DFT results

LaEuP2O8 (space group I-4m2) by PET-OMat-S (machine-learned potential) -> cell volume per atom 14 Å³/atom